{"compound": "MgMnB4", "space_group": "Pbam, #55", "method": "DFT (r2SCAN)", "bulk modulus B [GPa]": 193}
{"compound": "Y2ThSi12O4", "space_group": "R-3m", "method": "DFT (r2SCAN)", "bulk modulus B [GPa]": 109}
{"compound": "Sr2Pr3As4Br", "space_group": "P63/mmc, #194", "method": "r²SCAN+rVV10", "bulk modulus B [GPa]": 53}
{"compound": "FeAsO4 (iron(III) arsenate)", "space_group": "Pbcn, #60", "method": "r²SCAN+U", "bulk modulus B [GPa]": 199}
{"compound": "Cu4Te5Se", "space_group": "Pmmn, #59", "method": "DFT (r2SCAN)", "bulk modulus B [GPa]": 58}
{"compound": "K2Mn3Fe2O10", "space_group": "C2/m", "method": "r²SCAN+U", "bulk modulus B [GPa]": 74}
{"compound": "Ni2H", "space_group": "Pnnm, #58", "method": "DFT (r2SCAN)", "bulk modulus B [GPa]": 210}
{"compound": "SiTe2O8", "space_group": "P21", "method": "r²SCAN+rVV10", "bulk modulus B [GPa]": 100}
{"compound": "GeSi8C9", "space_group": "Imm2, #44", "method": "DFT (r2SCAN)", "bulk modulus B [GPa]": 223}
{"compound": "YAsO3", "space_group": "P41212", "method": "r²SCAN+rVV10", "bulk modulus B [GPa]": 94}
{"compound": "BaSbSe2F", "space_group": "Pmn21, #31", "method": "r²SCAN+rVV10", "bulk modulus B [GPa]": 34}
{"compound": "Zn2SiS2", "space_group": "R3m, #160", "method": "DFT (r2SCAN)", "bulk modulus B [GPa]": 80}
{"compound": "W6RuPt", "space_group": "Pm-3, #200", "method": "DFT (r2SCAN)", "bulk modulus B [GPa]": 318}
{"compound": "Mn3Fe4Co8Ga", "space_group": "Pm-3m, #221", "method": "DFT (r2SCAN)", "bulk modulus B [GPa]": 197}
{"compound": "Tl2SnTe5", "space_group": "I4/mcm", "method": "r²SCAN+rVV10", "bulk modulus B [GPa]": 27}
{"compound": "Rb6CaF8", "space_group": "Fm-3m", "method": "DFT (r2SCAN)", "bulk modulus B [GPa]": 29}